NdSc(BO3)2 [No. 148], (01-12) surface plane, against: SiC
functional: HSE06, as a correction to r2SCAN
remark: 4f levels left out
HSE06 ionization potential: 8.79 eV
electron affinity (EA) from the HSE06 hybrid functional: 2.32 eV

Ba6BiAl(BO3)6 [No. 148], (3-2-12) surface plane, against: Si
functional: HSE06, as a correction to r2SCAN+rVV10
remark: about 0.6 eV less on a face of like energy
HSE06 ionization potential: 5.95 eV
electron affinity (EA) from the HSE06 hybrid functional: 0.62 eV

WSi2N4 [P63/mmc], (0001) surface
functional: HSE06, as a correction to r2SCAN+rVV10
HSE06 ionization potential: 5.41 eV
electron affinity (EA) from the HSE06 hybrid functional: 2.84 eV

K2MgSiTe2Se2 [No. 113], (110) surface plane
functional: HSE06, as a correction to r2SCAN+rVV10
remark: about 2.2 eV more on a face of like energy
HSE06 ionization potential: 3.69 eV
depth of the HSE06 conduction band edge below the vacuum level at the most stable surface: 1.15 eV

NaBaBi(BO3)2 [No. 2], (001) surface plane, against: Si
functional: HSE06, as a correction to r2SCAN+rVV10
HSE06 ionization potential: 5.23 eV
electron affinity (EA) from the HSE06 hybrid functional: 0.47 eV

KSrBi(BO3)2 [No. 11], (11-2) surface plane, against: Si
functional: HSE06, as a correction to r2SCAN+rVV10
HSE06 ionization potential: 5.25 eV
electron affinity (EA) from the HSE06 hybrid functional: 1.09 eV

ZnReO3F3 [No. 31], (010) surface plane
functional: HSE06, as a correction to r2SCAN+rVV10
HSE06 ionization potential: 9.87 eV
depth of the HSE06 conduction band edge below the vacuum level at the most stable surface: 5.05 eV

Na2LiAgP2O7 [No. 20], (001) surface plane
functional: HSE06, as a correction to r2SCAN+rVV10
HSE06 ionization potential: 6.63 eV
electron affinity (EA) from the HSE06 hybrid functional: 1.83 eV

InPSe2S2 [No. 1], (110) surface plane
functional: HSE06, as a correction to r2SCAN+rVV10
remark: from the mean of two unlike faces
HSE06 ionization potential: 7.19 eV
electron affinity (EA) from the HSE06 hybrid functional: 4.36 eV

Ba2CaMoO6 [No. 87], (001) surface plane, against: GaAs
functional: HSE06, as a correction to r2SCAN+rVV10
remark: from the mean of two faces 1.1 eV apart; about 1.1 eV more on a face of like energy
HSE06 ionization potential: 5.82 eV
electron affinity (EA) from the HSE06 hybrid functional: 2.27 eV

CaGaTaO5 [C2/c], (001) surface, against: SiC
functional: HSE06, as a correction to r2SCAN
remark: about 0.8 eV more on a face of like energy
HSE06 ionization potential: 7.72 eV
electron affinity (EA) from the HSE06 hybrid functional: 2.37 eV

AuGaO2 [No. 166], (01-12) surface plane
functional: HSE06, as a correction to r2SCAN+rVV10
HSE06 ionization potential: 5.30 eV
depth of the HSE06 conduction band edge below the vacuum level at the most stable surface: 4.19 eV

Ag2CdSiTe3S [No. 8], (221) surface plane
functional: HSE06, as a correction to r2SCAN+rVV10
remark: a learned potential puts a cut that couldn't be used 0.07 J/m² lower
HSE06 ionization potential: 5.45 eV
electron affinity (EA) from the HSE06 hybrid functional: 4.15 eV

CrWO6 [No. 12], (001) surface plane
functional: HSE06, as a correction to r2SCAN+rVV10
HSE06 ionization potential: 9.74 eV
depth of the HSE06 conduction band edge below the vacuum level at the most stable surface: 7.57 eV

RbKNa2Bi2Si2O7(CO3)2 [P-1], (001) surface
functional: HSE06, as a correction to r2SCAN+rVV10
HSE06 ionization potential: 4.52 eV
electron affinity (EA) from the HSE06 hybrid functional: -0.51 eV

W2Mo7Se5S61 [No. 1], (001) surface plane, against: water
functional: HSE06, as a correction to r2SCAN+rVV10
HSE06 ionization potential: 6.17 eV
electron affinity (EA) from the HSE06 hybrid functional: 3.80 eV